Calculated properties

R-niobium pentoxide was studied in HSE06, where its separation of the closest pair of atoms equals 1.755 angstrom.

Zirconium replacing gold (Zr_Au) in hexagonal Au2Nb (P6/mmm, no. 191) (dopant: Zr, 8.33%) was studied in PBEsol, where its density of states within about 0.4 eV of the Fermi energy equals 0.628 states/eV per atom.

Within vdW-DF2, bismuth replacing zirconium (Bi_Zr) in hexagonal WZrN2 (P-6m2, no. 187) (1 out of 8) is found to have a density of states within about 0.4 eV of the Fermi energy of 0.430 states/eV per atom.

Within r2SCAN+rVV10, the (11-20) surface of KNCO (R3m) (8.3 Å film) is found to have an ionisation energy of 5.78 eV.

A (110) film of Ti2NbSb (about 10 Å thick (on the ordered crystal's own axes)) was studied in HSE06, where its density of states within about 0.2 eV of the Fermi energy equals 0.581 states/eV per atom.

Within r2SCAN, fluorine replacing oxygen (F_O) (next to 2 Ni and 1 Te) in monoclinic NiTeO4 (P2_1/c, no. 14) (1 out of 24) is found to have a total magnetization of the cell of 0.979 μB and a maximum atom-resolved spin moment of 1.696 μB.

Within HSE06, orthorhombic Zn4PdBa2Ge3 (C222, no. 21) is found to have a density of states within about 0.4 eV of the Fermi energy of 0.202 states/eV per atom.

Within r2SCAN, vanadium replacing titanium in hexagonal CoTiSi (P-62m, no. 189) (1 out of 9) is found to have a substitution energy E_sub of 0.60 eV.

Within LDA, Sr2Pb4I5Br7 (Pm) (remark: doubtful: it includes the strain energy of another functional's geometry) is found to have an enthalpy of mixing ΔH_mix from the R-3m end members SrPb2Br6 and SrPb2I6 of 7.117 meV/atom.

A neutral Sc vacancy in Mg4ScZn5 (P4/mmm) (40-atom cell, from the pure elements) was studied in HSE06 (remark: doubtful: it includes the strain energy of another functional's geometry), where its formation energy equals 1.37 eV.

Within PET-OMat-S (machine-learned potential), tetragonal Ga2In3Te5 (I4/mmm, no. 139) is found to have a second-order elastic constant C44 of 18.92 GPa, a VRH Poisson's ratio of 0.302, a polycrystalline P-wave velocity of 3.147 km/s, an aggregate shear-wave velocity V_S of 1.675 km/s and a θ_D from the mean sound velocity of 180.8 K.

Within SG4, monoclinic Pd4TiHfO12 (C2/m, no. 12) is found to have an enthalpy of mixing ΔH_mix from the P-31m end members TiPd2O6 and HfPd2O6 of 7.954 meV/atom.

rhombohedral PtY2Te (R-3m, no. 166) was studied in PET-MAD-S 1.6 (machine-learned potential), where its formation enthalpy equals -1.45 eV atom⁻¹.

Within r2SCAN, scandium replacing zirconium (Sc_Zr) in hexagonal AlNiZr (P-62m, no. 189) (1 out of 9) is found to have a substitution energy E_sub of 0.00 eV.

Lead replacing indium (Pb_In) (10-fold site) in monoclinic In5Ag4 (C2/m, no. 12) (1 out of 15) was studied in SCAN+rVV10, where its density of states within about 0.4 eV of the Fermi energy equals 0.304 states/eV per atom.

tetragonal TlAgI2 (I4/mcm, no. 140) was studied in HSE06, where its calculated energy gap equals 2.24 eV.